crystal, case, functional, remark, result
SiCl3CH3(ads) → SiCl2CH3(ads) + Cl(ads) on NiSi(111) with mixed Ni/Si termination, -, r2SCAN+rVV10//rev-vdW-DF2, not checked against measurements, reaction energy (each species adsorbed separately) -1.51 eV
Co(0001) with 1.2×10¹⁴ cm⁻² Br adsorbed on the terrace, "etch step *CoBr + *Br → CoBr2(g) (the Co is an adatom, and takes Br from the terrace), cell area 0.84 nm²", RPBE//r2SCAN+rVV10, not checked against measurements; the open-shell product is less sure, reaction energy (to the separated products) 2.00 eV; desorption energy of the gaseous product 1.86 eV
reaction Ir(MeCp)(chd)* + O* → Ir(chd)* + cyclo[C(CH3)(O)CHCHCHCH]* on Ir(211), "chd: 1,3-cyclohexadiene", rev-vdW-DF2, this method puts whole depositions too far uphill, reaction energy (each species adsorbed separately) -0.49 eV
the reaction Ni(CH2CHCH2)(Cp)* → Ni(CH2CHCH)(Cp)* + H* on Ni-terminated δ-Ni2Si(100) (axes b < a < c), -, optB88-vdW//rev-vdW-DF2, this method puts whole depositions too far uphill, reaction energy (each species adsorbed separately) 0.26 eV
"otherwise clean Si0.5Ge0.5(001)-2×1, strained to the lattice of Si (−2.0%)", "reaction Cl* + H* → HCl(g) (recombinative desorption) at the two atoms of one dimer (Si-Cl and Ge-H), 2.36 nm² cell", HSE06-D3(BJ)//r2SCAN+rVV10, not checked against measurements; one random arrangement of the alloy, "reaction energy (to the separated products) 2.43 eV; reaction energy (to the adsorbed products, before desorption) 2.31 eV; desorption energy of the gaseous product 0.12 eV"
Ta(N(CH3)2)4* dissociation to Ta(N(CH3)2)3* + N(CH3)2* on the Si termination of TaSi2(10-12), -, r2SCAN+rVV10//rev-vdW-DF2, this method puts whole depositions too far uphill, reaction energy (each species adsorbed separately) -1.87 eV
dissociation of adsorbed C2 into 2 C adatoms on Mo(321), -, RPBE//rev-vdW-DF2, not checked against measurements, reaction energy (each species adsorbed separately) 0.36 eV
the reaction CH3OH* → CH2OH* + H* on Al/Ir-terminated IrAl(110), -, rev-vdW-DF2, not checked against measurements, reaction energy (each species adsorbed separately) -0.30 eV
the reaction ZrCl4* + H* → ZrCl3* + HCl* on Si-terminated ZrSi2(021) (axes c < a < b), -, rev-vdW-DF2, this method puts whole depositions too far uphill, reaction energy (each species adsorbed separately) 1.33 eV
α-cristobalite SiO2(101) with 4.9 single silanols per nm², "reaction O-AlCl2* + OH → O-AlCl(OH)* + Cl (ligand's substitution by a radical; following O-H* + AlCl3 → O-AlCl2* + HCl; the grafted Al is bonded to one O and one OH of the surface), 1.63 nm² cell", r2SCAN+rVV10, not checked against measurements, "reaction energy (from the separated reactants to the separated products) -0.56 eV; reaction energy (from the separated reactants to the adsorbed products, before desorption) -1.06 eV; desorption energy of the gaseous product 0.49 eV"
SiF2(ads) → SiF(ads) + F(ads) on the W(110) surface, -, rev-vdW-DF2, not checked against measurements, reaction energy (each species adsorbed separately) -0.40 eV
the reaction Ru(dmpd)2* + O* → Ru(CH3C(CH2)CHC(CH2)CH2)(dmpd)* + OH* on Ru(10-15), "dmpd: 2,4-dimethylpentadienyl", RPBE//rev-vdW-DF2, this method puts whole depositions too far uphill, reaction energy (each species adsorbed separately) -1.25 eV
bare TiN(100), "reaction Et2S → C2H5S* + C2H5* (Et2S = diethyl sulfide), 1.16 nm² cell", optB88-vdW//r2SCAN+rVV10, not checked against measurements, "reaction energy (from the separated reactants to the adsorbed products, with the surface annealed) -1.50 eV"
the reaction MoO2I2* → MoO2I* + I* on Si-terminated tetragonal MoSi2(112), -, r2SCAN+rVV10//rev-vdW-DF2, this method puts whole depositions too far uphill; the surface itself rearranges, reaction energy (each species adsorbed separately) -1.04 eV
clean (110) surface of InAs, "reaction Be (adatom) + In (top layer) → Be (top layer) + In (adatom) (an adatom's exchange into the top layer), surface supercell of 1.57 nm²", HSE06-D3(BJ)//r2SCAN+rVV10, not checked against measurements, reaction energy -1.46 eV
reaction Rh(EtCp)(CO)2* + O* → Rh(EtCp)(CO)* + CO2* on Rh(111), -, RPBE//rev-vdW-DF2, this method puts whole depositions too far uphill, reaction energy (each species adsorbed separately) -0.15 eV